Task: estimate the LDA result for a (110)-oriented surface of C₂TaV [P4/mmm] (4.3 Å thick film) (remark: doubtful: it includes the strain energy of another functional's geometry).
Answer: surface energy γ 2.11 J/m^2